Computed values

compound & symmetry & theory & ΔE$_f$ [eV per atom] & experimental value \\
\hline
AgPbBiSe3 & P21/m & r²SCAN+rVV10 & -0.40 & - \\
V$_3$Tl$_2$LiF$_{12}$ & No. 166 & r²SCAN+U & -2.93 & - \\
BiAg$_2$LaO$_2$S$_2$ & No. 99 & r²SCAN & -1.46 & - \\
Pd8Ag & I4/mmm & r²SCAN & 0.00 & - \\
Ga$_3$Au$_4$La$_2$Si & No. 115 & r²SCAN & -0.72 & - \\
BiPd$_7$Te$_2$ & No. 139 & r²SCAN & -0.25 & - \\
USb & No. 221 & r²SCAN+rVV10 & -0.54 & USb (Fm-3m): formation enthalpy -139 kJ/mol (298.15 K, direct reaction calorimetry) \\
Ga$_3$Au$_4$CaBa$_2$ & No. 115 & r²SCAN & -0.65 & - \\
MoNi14Ge & P4/mmm & r²SCAN & -0.02 & - \\
AgCuNpCl6 & P-31c & r²SCAN+U+rVV10 & -1.46 & - \\
PtLa$_8$Ge$_5$ & No. 82 & r²SCAN & -0.97 & - \\
Zn$_2$Pd$_3$La & No. 191 & r²SCAN & -0.73 & - \\
AuRbI$_2$Br & No. 12 & r²SCAN+rVV10 & -0.82 & - \\
WVNb & No. 67 & r²SCAN & -0.02 & - \\
Zn$_2$Pd$_5$ & No. 15 & r²SCAN & -0.38 & - \\
GaPt$_4$Sr$_2$As$_3$ & No. 115 & r²SCAN & -0.86 & - \\
Ga$_4$Mn$_3$AcO$_{12}$ & No. 204 & r²SCAN+U & -2.32 & - \\
MgRu6As4 & P-6m2 & r²SCAN & -0.26 & - \\
Ni$_2$CoTi & No. 139 & r²SCAN & -0.32 & - \\
RhCr$_2$N & No. 187 & r²SCAN & -0.41 & - \\
InMnRh$_2$ & No. 123 & r²SCAN & -0.50 & - \\
C$_{19}$H$_{16}$O$_2$ & No. 2 & r²SCAN+rVV10 & -0.09 & - \\
CuCdCl$_4$·4H$_2$O & No. 2 & r²SCAN+rVV10 & -1.10 & - \\
Pt$_3$BaGeSi & No. 63 & r²SCAN & -0.82 & - \\
ZnAg$_3$Ba$_3$ & No. 12 & r²SCAN & -0.25 & - \\
SnCdCs$_2$Se$_4$ & No. 121 & r²SCAN+rVV10 & -1.02 & - \\
CaCoNi2Ga4 & R-3m & r²SCAN & -0.38 & - \\
OsCeRa$_2$O$_6$ & No. 225 & r²SCAN & -2.66 & - \\
VNbPbO$_6$ & No. 143 & r²SCAN & -2.43 & - \\
Al$_6$WHf & No. 123 & r²SCAN & -0.30 & - \\
La12Co5Rh & C2/m & r²SCAN+rVV10 & -0.02 & - \\
Mg$_2$PSe & No. 65 & r²SCAN & -0.99 & - \\